First-principles data

When the reaction N2H4* → 2 NH2* on Ir(111) precovered with 2.5 Me-amd per nm² (1.61 nm² cell, Me-amd: N,N'-dimethylacetamidinate) is calculated with harmonic transition-state theory on RPBE//rev-vdW-DF2, the decadic logarithm of the forward rate coefficient in s⁻¹ at 200 °C is 6.3, the decadic logarithm of the forward rate coefficient in s⁻¹ at 300 °C is 7.4, the decadic logarithm of the forward rate coefficient in s⁻¹ at 400 °C is 8.1 and the 300 °C reverse rate constant per site at unit coverages, log10(k/s⁻¹) is -2.3.